First-principles data

HSE06 predicts that the (100) face of tetragonal V2MoO6 in P42/mnm (7.0-Å-thick slab) (remark: doubtful) has a magnetic moment of 0.30 μB/atom.
PET-OMat-S (machine-learned potential) gives the (11-20) face of hexagonal WMo2CrN4 in P-6m2 (7.0-Å-thick slab) a surface energy of 2.17 J/m2.